1. second TS for breaking the Si-Si bond of SiH2F-SiH3 (model cluster for silicon) by NH2O⁻ in water, 3 further explicit waters, etchant at 1 mol/L, associative path; at this point: Si-O forms: ωB97M-V/SMD//B3LYP-D4 Si-Si Wiberg bond order (bond to the leaving group) 0.84, intrinsic atomic orbital charge on the central Si 1.02 e, intrinsic atomic orbital charge on the leaving Si 0.20 e, Si-O Wiberg bond order (forming bond) 0.18
2. formation of CH3CH(CH3)O* and H* from CH3CH(CH3)OH* on the Ru(0001) slab with Cp preadsorbed at a surface density of 1.9 nm⁻², 1.59 nm² cell: harmonic transition-state theory on RPBE//rev-vdW-DF2 (remark: any barrier to entering the layer is left out; may be too fast, as any rise to the separated fragments isn't counted) log10 of the reaction probability per collision from the gas (300 °C, if the layer doesn't block it) -10.8